Compound & Symmetry & Theory & Bulk modulus [GPa] & measured \\
\hline
monoclinic MoTiN$_{2}$ & C2/m, no. 12 & DFT (PBEsol) & 335 & - \\
hexagonal TaN & P6$_{3}$mc, no. 186 & PET-MAD-S 1.6 (machine-learned potential) & 270 & TaN (phase not stated): bulk modulus 288 GPa \\